PBE run on Nb2SnV (Ama2, No. 40) finished: E_mix (ref. V3Sn and Nb3Sn, both Pm-3n) = 30.23 meV per atom
PBE+D3(BJ) run on ordered BiOBr0.5Cl0.5 (Imma, No. 74), two-dimensional structure, 2 layers finished: IP = 7.20 eV